DFT results

Q: What does r²SCAN give for an O atom (bonded to 1 In, 1 Ga and 2 Zn; 3.09 Å from the defect) at an O vacancy (charge +2; the missing O was bonded to 2 In and 1 Zn; nearest metals Zn at 2.0 Å, In at 2.5 Å, In at 2.6 Å, Zn at 2.8 Å and Zn at 3.0 Å) in amorphous InGaZnO4 (cooled at 270 K/ps) (remark: such values missed their lab check; a learned potential made the glass; includes a lasting rearrangement of the glass)?
A: The ¹⁷O QCC (C_Q) is 2.21 MHz and the asymmetry ηQ of the quadrupole coupling tensor is 0.80.

Task: estimate the LAK on r2SCAN geometries result for an O atom (bonded to 2 In and 1 Ga; to 3 In and 1 Ga without the defect; 2.87 Å from the defect) at an O vacancy (charge +2; the missing O was bonded to 1 In and 2 Ga; nearest metals Ga at 2.1 Å, In at 2.4 Å, Ga at 2.6 Å, In at 3.3 Å and In at 3.3 Å) in amorphous In-Ga mixed oxide with a molar In-to-Ga ratio of 2:1 (remark: such values missed their lab check; a learned potential made the glass).
Answer: ¹⁷O QCC (C_Q) -3.33 MHz

Task: estimate the HSE06 on r2SCAN geometries result for an O atom (bonded to 2 In and 2 Zn; 3.20 Å from the defect) at interstitial H (charge +1; as a hydroxyl; nearest metals Ga at 2.4 Å, Zn at 2.5 Å, In at 2.5 Å, Zn at 2.7 Å and In at 2.7 Å) in amorphous In-Ga-Zn oxide (In:Ga:Zn = 4:2:3) (remark: such values missed their lab check; a learned potential made the glass).
Answer: ¹⁷O QCC (C_Q) 2.47 MHz

Q: What does HSE06 on r2SCAN geometries give for an O atom (bonded to 2 In, 1 Ga and 1 Zn; to 1 In, 1 Ga and 1 Zn without the defect; 3.44 Å from the defect) at interstitial H (charge -1; as a hydroxyl; nearest metals Ga at 2.4 Å, Zn at 2.5 Å, In at 3.1 Å, Ga at 3.4 Å and Zn at 3.7 Å) in amorphous 1:3:2 indium-gallium-zinc oxide (remark: such values missed their lab check; a learned potential made the glass; it may ionize in a larger cell; metals trap two of the electrons, and in HSE06 such forms are almost never as stable as charge +1)?
A: The ¹⁷O QCC (C_Q) is -2.10 MHz.

Q: What does HSE06 on r2SCAN geometries give for an O atom (bonded to 4 In at 2.09 to 2.46 Å) in amorphous In-Ga mixed oxide with a molar In-to-Ga ratio of 3:1 (defect-free, quenched sample 2) (remark: such values missed their lab check; a learned potential made the glass)?
A: The ¹⁷O QCC (C_Q) is 1.32 MHz.